{"formula": "clean (110) surface of molybdenum", "case": "surface Mo atom (bonded to 10 Mo, and to Si of the adsorbate; 0.1 Å above the adsorbate-free surface's top heavy atom) beside the adsorbed product of the step SiH3(NiPr2) → SiH3* + NiPr2*, coverage 0.89 × 10¹⁴ cm⁻²", "xc": "r²SCAN+rVV10", "remark": "the product may have lower forms", "shortest bond length Mo-Mo [Å]": 2.69, "longest bond length Mo-Mo [Å]": 3.23, "bond length Mo-Si (to the adsorbate) [Å]": 2.57}